{"compound": "tetragonal AuV8", "space_group": "#139", "system": "+2% (001) biaxial strain", "method": "TM", "density of states within about 0.2 eV of the Fermi level [states/eV per atom]": 1.056}
{"compound": "monoclinic As3BaW", "space_group": "#12", "system": "3 GPa", "method": "r2SCAN+SOC", "density of states within about 0.2 eV of the Fermi level [states/eV per atom]": 0.331}
{"compound": "trigonal ordered PbSi0.25Ge0.75", "space_group": "#156", "system": "-2.25% (10-10) biaxial strain", "method": "TM", "density of states within about 0.2 eV of the Fermi level [states/eV per atom]": 0.174}
{"compound": "TiSeTe", "space_group": "P-3m1", "method": "r2SCAN+rVV10", "density of states within about 0.2 eV of the Fermi level [states/eV per atom]": 0.338}
{"compound": "tetragonal HfInTiZn", "space_group": "#99", "method": "rev-vdW-DF2", "density of states within about 0.2 eV of the Fermi level [states/eV per atom]": 1.012, "mean Fermi velocity [10⁵ m/s]": 2.507}
{"compound": "rhombohedral CHfNTi", "space_group": "#160", "system": "7.5 GPa", "method": "r2SCAN+rVV10", "density of states within about 0.2 eV of the Fermi level [states/eV per atom]": 0.281, "mean Fermi velocity [10⁵ m/s]": 7.081}
{"compound": "CaCu", "space_group": "R-3m", "method": "MS1", "density of states within about 0.2 eV of the Fermi level [states/eV per atom]": 0.556}
{"compound": "cubic N4ScZr3", "space_group": "#221", "method": "PBEsol+SOC", "density of states within about 0.2 eV of the Fermi level [states/eV per atom]": 0.291}
{"compound": "tetragonal CrRbSe2", "space_group": "#119", "method": "HSE06 hybrid DFT", "density of states within about 0.2 eV of the Fermi level [states/eV per atom]": 0.238, "spin polarisation near the Fermi level [%]": 100, "largest spin moment on one atom [μB]": 3.267}
{"compound": "trigonal C4HfMoSi2", "space_group": "#156", "system": "+2% (0001) biaxial strain", "method": "r2SCAN meta-GGA", "remark": "doubtful: the average over energy may be far from the value at the Fermi level itself, and can even change the other way", "density of states within about 0.2 eV of the Fermi level [states/eV per atom]": 0.318}
{"compound": "tetragonal BeBi4CdGe2", "space_group": "#82", "system": "keeping the BeCdSn2Bi4 lattice", "method": "DFT-LDA", "density of states within about 0.2 eV of the Fermi level [states/eV per atom]": 0.182}
{"compound": "hexagonal AlRuY", "space_group": "#187", "system": "keeping the YRuGa lattice", "method": "DFT-LDA", "density of states within about 0.2 eV of the Fermi level [states/eV per atom]": 0.636, "mean Fermi velocity [10⁵ m/s]": 4.825}
{"compound": "tetragonal As4AuZr2", "space_group": "#115", "method": "HSE12s+SOC", "density of states within about 0.2 eV of the Fermi level [states/eV per atom]": 0.176}
{"compound": "hexagonal ordered Cu3Al0.5Ga0.5", "space_group": "#187", "method": "r2SCAN meta-GGA", "density of states within about 0.2 eV of the Fermi level [states/eV per atom]": 0.296}
{"compound": "tetragonal GeMgV", "space_group": "#129", "method": "r2SCAN+SOC", "density of states within about 0.2 eV of the Fermi level [states/eV per atom]": 0.527}
{"compound": "monoclinic MoNb3W2", "space_group": "#10", "method": "DFT (PBEsol)", "density of states within about 0.2 eV of the Fermi level [states/eV per atom]": 0.591}
{"compound": "hexagonal N5Nb3V2", "space_group": "#187", "system": "keeping the Ta2Nb3N5 lattice", "method": "LDA (VWN)", "density of states within about 0.2 eV of the Fermi level [states/eV per atom]": 0.174}
{"compound": "orthorhombic GePtSr2", "space_group": "#38", "method": "DFT (PBEsol)", "density of states within about 0.2 eV of the Fermi level [states/eV per atom]": 0.617, "mean Fermi velocity [10⁵ m/s]": 3.595, "shear modulus (Hill average) [GPa]": 17.36, "Young's modulus (Hill average) [GPa]": 46.14, "Drude plasma energy (mean over directions) [eV]": 3.239, "resistivity times mean free path, ρλ (mean over directions) [10⁻¹⁶ Ω m²]": 22.38}
{"compound": "cubic PdSbZr6", "space_group": "#200", "method": "DFT (PBEsol)", "density of states within about 0.2 eV of the Fermi level [states/eV per atom]": 0.785, "shear modulus (Hill average) [GPa]": 55.11, "Young's modulus (Hill average) [GPa]": 143.3, "elastic constant C11 [GPa]": 220.6, "elastic constant C12 [GPa]": 69.47, "elastic constant C44 [GPa]": 44.53}
{"compound": "orthorhombic Ag4Al3", "space_group": "#71", "system": "-2% (001) biaxial strain", "method": "HISS", "density of states within about 0.2 eV of the Fermi level [states/eV per atom]": 0.205, "energy relative to the unstrained cell [meV/atom]": 6.502, "mean in-plane stress, positive in tension [GPa]": -3.206}
{"compound": "Ca4Au2SbP", "space_group": "P2/m", "system": "on the lattice of Ca4Au2AsP", "method": "DFT-LDA", "density of states within about 0.2 eV of the Fermi level [states/eV per atom]": 0.249}
{"compound": "V6B3C", "space_group": "Amm2", "method": "HSE12", "density of states within about 0.2 eV of the Fermi level [states/eV per atom]": 0.192}
{"compound": "rhombohedral AsGePZn", "space_group": "#160", "system": "1 GPa", "method": "OFR2", "density of states within about 0.2 eV of the Fermi level [states/eV per atom]": 0.061}
{"compound": "tetragonal PtRu", "space_group": "#129", "method": "DFT-LDA", "density of states within about 0.2 eV of the Fermi level [states/eV per atom]": 0.838, "mean Fermi velocity [10⁵ m/s]": 5.475}